First-principles data

compound  symmetry  system  theory  remark  principal ⁶⁹Ga hyperfine value (smallest in size) [MHz]  principal ⁶⁹Ga hyperfine value (middle in size) [MHz]  principal ⁶⁹Ga hyperfine value (largest in size) [MHz]
wurtzite GaN  P63mc  Mn on Ga's site, charge +2, spin 1, about C3v symmetry, nucleus: Ga with 4 N at 1.94 to 1.95 Å, 5.51 Å from the atom with the most spin, mean of 3 alike  hybrid DFT (HSE06)  the isotropic part lacks core polarization  0.93  0.93  1.22
zinc-blende GaAs  F-43m  P on Ga's site, charge +1, spin 1/2, about C3v symmetry, nucleus: Ga with 4 As at 2.44 to 2.49 Å, 2.49 Å from the atom with the most spin, mean of 3 alike  hybrid DFT (HSE06)  rough, as it's sensitive to the k-mesh; the isotropic part lacks core polarization  -17.1  -18.0  -18.7
InGaZnO₄ (indium gallium zinc oxide)  P2/m  vacancy–hafnium defect pair (Vac_{Ga}–Hf_{In}), Ga and Zn ordered in rows, charge -1, spin 1/2, on the In site with 6 O at a mean 2.19 Å, about C1 symmetry, nucleus: Ga with 5 O at 1.80 to 2.17 Å, 2.17 Å from the atom with the most spin  hybrid DFT (HSE06)  the isotropic part lacks core polarization  -45.0  -45.7  -47.9
beta-gallium sesquioxide  C2/m  nitrogen at an interstitial site (Nᵢ), charge +1, spin 1, about Cs symmetry, nucleus: Ga with 4 O at 1.83 to 1.86 Å, 3.08 Å from the atom with the most spin  hybrid DFT (HSE06)  the isotropic part lacks core polarization  -3.83  -4.66  -5.06